With DFT-r2SCAN, we obtain for interstitial H (charge +1) in amorphous In-Ga-Zn oxide (In:Ga:Zn = 5:1:6) (remark: not checked against measurements; a learned potential made the glass; without the cell's charged background, about 0.2 eV higher per unit of positive charge; with the core hole its sign may differ; some sites aren't minima in HSE06; some sites include a lasting rearrangement of the glass) an initial-state O 1s binding-energy shift (averaged over the O other than a hydroxyl's within 4 Å of the defect, relative to the same atoms without it, mean over 30 sites) of 0.08 eV, an initial-state O 1s binding-energy shift (averaged over the O other than a hydroxyl's within 4 Å of the defect, relative to the same atoms without it, lowest of 30 sites) of -0.11 eV and an initial-state O 1s binding-energy shift (averaged over the O other than a hydroxyl's within 4 Å of the defect, relative to the same atoms without it, highest of 30 sites) of 0.21 eV.
With binary-encounter-Bethe (BEB) theory on Hartree-Fock orbitals with an ωB97M-V threshold, we obtain for gaseous Cu(nacnac)(C2H4) (name: (N,N'-dimethyl-2,4-pentanediiminato)(ethylene)copper) (remark: not checked against measurements) a peak total electron-impact ionization cross section of 27.9 Å² and an electron energy at the peak of the ionization cross section of 84 eV.
Calculations on an O atom (bonded to 1 In and 3 Zn; 2.63 Å from the defect) at an O vacancy holding one H (charge +1; as H on metal; the missing O was bonded to 3 In and 1 Zn; nearest metals In at 2.0 Å, In at 2.1 Å, Zn at 2.5 Å, In at 2.6 Å and Zn at 3.2 Å) in a-InGaZnO (In:Ga:Zn = 2:1:3) with DFT-r2SCAN (remark: such values missed their lab check; a learned potential made the glass) yield a quadrupole coupling C_Q of ¹⁷O of 2.89 MHz and a field-gradient asymmetry η of 0.50.
With optB88-vdW//rev-vdW-DF2, we obtain for H₂* → 2 H* on Al/Ir-terminated IrAl(110) at 8.8 Cl nm⁻² precoverage (simulation cell of 1.02 nm² in the surface plane) (remark: the same calculation in rev-vdW-DF2 missed its lab check on clean surfaces' barriers; the surface itself rearranges; the barrier may be too low, as DFT didn't follow the whole path) a reverse activation barrier from the separately adsorbed products of 1.92 eV.
Calculations on an O atom (bonded to 1 In, 2 Ga and 1 Zn; 3.99 Å from the defect) at an O vacancy (charge 0; the missing O was bonded to 3 In and 1 Ga; nearest metals Ga at 1.6 Å, In at 1.8 Å, In at 2.6 Å, In at 2.7 Å and Ga at 3.2 Å) in a-InGaZnO (In:Ga:Zn = 1:4:1) with HSE06 on r2SCAN geometries (remark: such values missed their lab check; a learned potential made the glass) yield a quadrupole coupling C_Q of ¹⁷O of 2.65 MHz.
Calculations on an N atom (in a molecule with no bond to the surface; bonded to 2 C and Si) of intact adsorbed SiMe3(NMe2) on ruthenium (0001) bearing a complete H adlayer in the fcc positions (at a coverage of 0.99/nm²) with r2SCAN+rVV10 yield a bond length N-C of 1.45 Å, a bond length N-Si of 1.76 Å and a height above the adsorbate-free surface's top heavy atom of 3.6 Å.
With LAK on r2SCAN geometries, we obtain for a Zn atom (bonded to 4 O; 3.96 Å from the defect) at interstitial H (charge -1; as H on metal; nearest metals In at 1.8 Å, In at 1.9 Å, Zn at 2.7 Å, Zn at 3.4 Å and In at 3.4 Å) in a-InGaZnO (In:Ga:Zn = 5:1:3) (remark: such values missed their lab check; a learned potential made the glass; usually not the lowest form at this charge; includes a lasting rearrangement of the glass) a quadrupole coupling C_Q of ⁶⁷Zn of 20.0 MHz.
With DFT-r2SCAN, we obtain for the 10 non-hydroxyl O atoms (those within 4 Å of the defect) at interstitial H (charge -1; as a hydroxyl; nearest metals In at 2.6 Å, Zn at 2.7 Å, In at 2.7 Å, Zn at 2.9 Å and Zn at 2.9 Å) in amorphous In-Zn-O with In:Zn = 1:3 (remark: not checked against measurements; a learned potential made the glass; it may ionize in a larger cell; metals trap two of the electrons, and in HSE06 such forms are almost never as stable as charge +1; includes a lasting rearrangement of the glass; without the cell's charged background, about 0.2 eV higher per unit of positive charge) a mean initial-state O 1s binding-energy shift (relative to the same atoms without the defect) of -0.04 eV.
Calculations on the Y_Zr–F_O center in ordered Hf₀.₅Zr₀.₅O₂ in Pc (polar orthorhombic phase, Hf and Zr in alternate (001) planes, charge -1, spin 1/2, on the O site with 1 Hf and 2 Zr at a mean 2.11 Å, about C1 symmetry, nucleus: Y with 7 O at 2.14 to 3.05 Å and 1 F at 2.34 Å, part of the defect, 4.01 Å from the atom with the most spin) with PBEsol on HSE06 geometries (remark: hardly checked against measurements for such a metal; this charge is never the stable one; the isotropic part lacks core polarization) yield an isotropic ⁸⁹Y hyperfine coupling a of 0.08 MHz and an axial ⁸⁹Y hyperfine coupling b (A∥ = a + 2b) of -0.05 MHz.
With optB88-vdW on rev-vdW-DF2 geometries, we obtain for an ordered monolayer of the carboxylic acid C12H22O2 (R-COOH → RCOO* + ½ H2, R = undec-10-enyl) on unmodified TiN (100) surface (remark: not checked against measurements; a small difference, which magnifies errors) a reaction energy per added molecule (on going from 3.20 to 3.74 per nm², negative if favourable) of -4.6 eV and a reaction energy per added molecule (on going from 3.74 to 4.48 per nm², negative if favourable) of -3.8 eV.
Calculations on acid hydrolysis of the Si-O bond of Si(CF₃)(OH)₂-OSiH₃ by H₃O⁺ in water (cluster model of a low-k film or silane monolayer) (explicit solvation by 3 further H2O, 1 mol dm⁻³ etchant, by an associative mechanism) with ωB97M-V/C-PCM//B3LYP-D4 (remark: this method missed its lab check; the change with temperature is unreliable; probably too high, as the hydronium must stay beside the bond) yield a log10 of the Eyring rate per bond in s⁻¹ (80 °C, 1 mol/L of etchant) of -2.2 and a log10 of the Eyring rate per bond in s⁻¹ (160 °C, 1 mol/L of etchant) of -1.5.
With ωB97M-V/C-PCM//B3LYP-D4, we obtain for oxidation of the Si-Si bond of cluster-model silicon, SiF₃-SiF₃, by the HO₂⁻ ion in water (extra explicit H2O: 3, etchant: 1 mol/L, path: alternative to lowest found, mechanism: multistep oxidation) (remark: this method missed its lab check) a Gibbs energy barrier at 25 °C (largest rise from the reactants or any minimum reached first) of 34.3 kJ/mol.